{"compound": "amorphous oxide with a metal composition of In:Ga:Zn = 2:3:1", "system": "H atom (of a hydroxyl; nearest O at 0.975 and 1.94 Å; its O has Ga at 1.88 Å (which has 4 O), In at 2.15 Å (6 O)) at interstitial H (charge +1; as a hydroxyl; nearest metals Ga at 2.4 Å, Ga at 2.6 Å, In at 2.7 Å, Ga at 2.8 Å and Ga at 3.0 Å)", "method": "HSE06 on r²SCAN geometries", "remark": "such values missed their lab check, which had only other elements; a learned potential made the glass", "quadrupole coupling C_Q of ²H [MHz]": 0.260, "field-gradient asymmetry η": 0.08}
{"compound": "amorphous In-Ga-Zn oxide (In:Ga:Zn = 1:4:1)", "system": "H atom (neighbours In at 1.83 Å (which has 4 O); nearest O at 2.66 and 2.69 Å) at interstitial H (charge -1; as H on metal; nearest metals In at 1.8 Å, In at 3.0 Å, Ga at 3.1 Å, Ga at 3.2 Å and Ga at 3.2 Å)", "method": "LAK on r²SCAN geometries", "remark": "such values missed their lab check, which had only other elements; a learned potential made the glass; usually not the lowest form at this charge; includes a lasting rearrangement of the glass", "quadrupole coupling C_Q of ²H [MHz]": 0.043, "field-gradient asymmetry η": 0.06}
{"compound": "amorphous Ga-Zn-O with Ga:Zn = 1:5", "system": "H atom (of a hydroxyl; nearest O at 0.971 and 1.92 Å; its O has Zn at 1.97 Å (which has 4 O), Zn at 1.98 Å (4 O), Zn at 2.46 Å (5 O)) at interstitial H (charge +1; as a hydroxyl; nearest metals Zn at 2.3 Å, Zn at 2.3 Å, Zn at 2.5 Å, Zn at 2.6 Å and Zn at 2.6 Å)", "method": "LAK on r²SCAN geometries", "remark": "such values missed their lab check, which had only other elements; a learned potential made the glass", "quadrupole coupling C_Q of ²H [MHz]": 0.274, "field-gradient asymmetry η": 0.06}
{"compound": "amorphous In-Ga-Zn oxide (In:Ga:Zn = 1:1:2)", "system": "H atom (neighbours Zn at 1.67 Å (which has 3 O), Zn at 1.87 Å (4 O), Zn at 2.01 Å (3 O); nearest O at 2.46 and 2.55 Å) at an O vacancy with one H 2.1 Å away (charge -1; as H on metal; the missing O was bonded to 1 Ga and 3 Zn; the metals nearest to the vacant site are Ga at 1.5 Å, Zn at 1.7 Å, Zn at 1.8 Å, Zn at 2.0 Å and Zn at 3.3 Å)", "method": "HSE06 on r²SCAN geometries", "remark": "such values missed their lab check, which had only other elements; a learned potential made the glass; it may ionize in a larger cell; metals trap two of the electrons, and in HSE06 such forms are almost never as stable as charge +1", "quadrupole coupling C_Q of ²H [MHz]": 0.032, "field-gradient asymmetry η": 0.74}
{"compound": "amorphous oxide with a metal composition of In:Ga:Zn = 2:1:2", "system": "H atom (of a hydroxyl; nearest O at 1.000 and 1.67 Å; its O has Ga at 2.00 Å (which has 5 O), In at 2.13 Å (5 O), In at 2.47 Å (5 O)) at interstitial H (charge +1; as a hydroxyl; nearest metals Zn at 2.5 Å, Ga at 2.5 Å, Zn at 2.5 Å, In at 2.7 Å and In at 2.7 Å)", "method": "LAK on r²SCAN geometries", "remark": "such values missed their lab check, which had only other elements; a learned potential made the glass; includes a lasting rearrangement of the glass", "quadrupole coupling C_Q of ²H [MHz]": 0.192, "field-gradient asymmetry η": 0.06}
{"compound": "amorphous Ga-Zn-O with Ga:Zn = 1:2", "system": "H atom (neighbours Ga at 1.59 Å (which has 4 O), Ga at 2.11 Å (4 O); nearest O at 2.52 and 2.62 Å) at an O vacancy holding two H (charge +2; as one H on metal and a hydroxyl; the missing O was bonded to 2 Ga and 1 Zn; nearest metals Ga at 1.9 Å, Ga at 1.9 Å, Ga at 2.9 Å, Zn at 3.0 Å and Zn at 3.3 Å)", "method": "LAK on r²SCAN geometries", "remark": "such values missed their lab check, which had only other elements; a learned potential made the glass", "quadrupole coupling C_Q of ²H [MHz]": 0.085, "field-gradient asymmetry η": 0.05}
{"compound": "amorphous In-Zn-O with In:Zn = 1:1", "system": "H atom (neighbours Zn at 1.73 Å (which has 3 O), Zn at 1.77 Å (3 O); nearest O at 2.54 and 2.66 Å) at an O vacancy holding one H (charge -1; as H on metal; the missing O was bonded to 1 In and 2 Zn; nearest metals Zn at 1.7 Å, In at 1.9 Å, Zn at 2.0 Å, Zn at 3.1 Å and Zn at 3.4 Å)", "method": "HSE06 on r²SCAN geometries", "remark": "such values missed their lab check, which had only other elements; a learned potential made the glass; it may ionize in a larger cell; metals trap two of the electrons, and in HSE06 such forms are almost never as stable as charge +1", "quadrupole coupling C_Q of ²H [MHz]": 0.048, "field-gradient asymmetry η": 0.41}
{"compound": "amorphous oxide with a metal composition of In:Ga:Zn = 1:3:6", "system": "H atom (of a hydroxyl; nearest O at 1.005 and 2.85 Å; its O has Ga at 1.89 Å (which has 4 O), Zn at 2.14 Å (5 O), In at 2.27 Å (5 O); H at 1.286 Å) at two interstitial H from a split H2 (charge 0; as one H on metal and a hydroxyl; the metals nearest to either H are Zn at 1.7 Å, Zn at 1.8 Å, Ga at 2.3 Å, Zn at 2.5 Å and In at 2.7 Å)", "method": "LAK on r²SCAN geometries", "remark": "such values missed their lab check, which had only other elements; a learned potential made the glass", "quadrupole coupling C_Q of ²H [MHz]": 0.192, "field-gradient asymmetry η": 0.06}
{"compound": "amorphous In-Zn oxide (In:Zn = 5:1)", "system": "H atom (neighbours In at 1.86 Å (which has 4 O), In at 2.06 Å (5 O), In at 2.33 Å (5 O); nearest O at 2.53 and 2.63 Å) at an O vacancy holding one H (charge +1; as H on metal; the missing O was bonded to 3 In; nearest metals In at 2.0 Å, In at 2.0 Å, In at 2.2 Å, Zn at 3.3 Å and In at 3.6 Å)", "method": "r²SCAN", "remark": "such values missed their lab check, which had only other elements; a learned potential made the glass", "quadrupole coupling C_Q of ²H [MHz]": 0.055, "field-gradient asymmetry η": 0.28}
{"compound": "amorphous Ga-Zn-O with Ga:Zn = 1:1", "system": "H atom (neighbours Ga at 1.65 Å (which has 2 O), Zn at 1.73 Å (3 O); nearest O at 2.62 and 2.63 Å) at an O vacancy holding one H (charge -1; as H on metal; the missing O was bonded to 2 Ga and 1 Zn; nearest metals Ga at 1.2 Å, Ga at 1.7 Å, Zn at 2.7 Å, Ga at 3.5 Å and Zn at 3.6 Å)", "method": "r²SCAN", "remark": "such values missed their lab check, which had only other elements; a learned potential made the glass; metals trap two of the electrons", "quadrupole coupling C_Q of ²H [MHz]": 0.079, "field-gradient asymmetry η": 0.25}
{"compound": "amorphous oxide with a metal composition of In:Ga:Zn = 4:1:1", "system": "H atom (of a hydroxyl; nearest O at 1.019 and 1.58 Å; its O has Ga at 1.94 Å (which has 4 O), In at 2.20 Å (3 O), In at 2.32 Å (6 O)) at interstitial H (charge -1; as a hydroxyl; nearest metals Ga at 2.5 Å, Ga at 2.5 Å, In at 2.6 Å, In at 2.7 Å and In at 2.8 Å)", "method": "r²SCAN", "remark": "such values missed their lab check, which had only other elements; a learned potential made the glass; the structure isn't a minimum in HSE06; metals trap two of the electrons, and in HSE06 such forms are almost never as stable as charge +1", "quadrupole coupling C_Q of ²H [MHz]": 0.155, "field-gradient asymmetry η": 0.06}
{"compound": "amorphous oxide with a metal composition of In:Ga:Zn = 2:1:1", "system": "H atom (neighbours In at 1.87 Å (which has 5 O), In at 2.06 Å (4 O); nearest O at 2.58 and 2.61 Å) at an O vacancy holding one H (charge -1; as H on metal; the missing O was bonded to 3 In and 1 Zn; nearest metals In at 1.8 Å, In at 2.1 Å, Zn at 2.2 Å, In at 2.3 Å and Ga at 3.2 Å)", "method": "HSE06 on r²SCAN geometries", "remark": "such values missed their lab check, which had only other elements; a learned potential made the glass; it may ionize in a larger cell; metals trap two of the electrons, and in HSE06 such forms are almost never as stable as charge +1", "quadrupole coupling C_Q of ²H [MHz]": 0.039, "field-gradient asymmetry η": 0.47}